AuGa2LaZn in I-4m2 by r2SCAN -> ρ 8.909 g cm⁻³, mean distance to the closest neighbouring atom 2.698 Å, a-axis lattice constant 4.377 Å, unit-cell edge length c 10.52 Å, ⟨d_NN⟩ (Au site, 4-fold coordination) 2.591 Å
rock-salt CNb in Fm-3m, sheared by +3.6% between the [110] and [001] axes by rev-vdW-DF2 -> mean density of states in a window of roughly ±0.2 eV centred on E_F 0.372 states/eV per atom, average Fermi velocity 7.883 10⁵ m/s, strain-induced change in total energy 7.372 meV atom⁻¹, τ 5.926 GPa
Be2Cd2HgS5 in R3m by r2SCAN -> formation enthalpy -0.72 eV/atom
NbO4P in Cmcm by HSE06 -> theoretical E_gap 3.28 eV
MgZn4S5 in I-4 by LDA -> cell volume per atom 19.3 Å³/atom
MgZnSi2P4 in I-4, on the lattice of CdZnSi2P4 by DD-r2SCANH+SOC -> theoretical min. direct gap 2.224 eV
GaH6Y in R-3m by LDA (remark: without LO-TO splitting) -> highest phonon wavenumber at q = 0 (without LO–TO splitting) 1482 cm-1
Cd2Mg4Se5Te in P1 by PBEsol -> wavenumber of the lowest-lying optical phonon at the Brillouin zone centre (negative if imaginary) 39.03 cm-1, mean clamped-ion dielectric constant 5.700, n_∞ (orientational average) 2.388
S4SnZn2 in I-4 by SevenNet-l3i5+D3(BJ) (machine-learned potential) (remark: without LO-TO splitting) -> highest phonon wavenumber at q = 0 (without LO–TO splitting) 347 cm-1
Ni2RuTi in P4/mmm by HSE06 -> mean density of states in a window of roughly ±0.2 eV centred on E_F 0.730 states/eV per atom, average Fermi velocity 3.643 10⁵ m/s, VRH shear modulus G 101.2 GPa, Hill-averaged Young's modulus 265.2 GPa, elastic stiffness constant C11 308.9 GPa, elastic stiffness constant C12 215.3 GPa
C2GaNiW4 in P-6m2, using the V4NiGaC2 cell parameters by PBEsol -> theoretical E_gap 0.00 eV
AlGa3N3Sb in Amm2 by PBEsol -> mean density of states in a window of roughly ±0.2 eV centred on E_F 0.156 states/eV per atom, VRH shear modulus G 52.97 GPa, Hill-averaged Young's modulus 136.2 GPa, Poisson's ratio ν_H in the Hill approximation 0.286, v_L (polycrystal) 5.569 km s⁻¹, polycrystalline transverse sound velocity 3.048 km s⁻¹
Ca2CsKSb2 in P4mm by LDA -> formation enthalpy -0.86 eV/atom
AsLa2Pd2Sn in P-6m2, using the La2Pd2GeAs cell parameters by vdW-DF-cx -> mean density of states in a window of roughly ±0.2 eV centred on E_F 0.479 states/eV per atom
HgMg3Mn2S6 in P3m1 by optB86b-vdW (remark: not the ground state) -> m_h* (harmonic average over directions) 0.623 m_0, max. atomic spin moment m_s 4.311 μB
BeCdTe4Zn2 in R3m by DSH+SOC -> theoretical min. direct gap 2.091 eV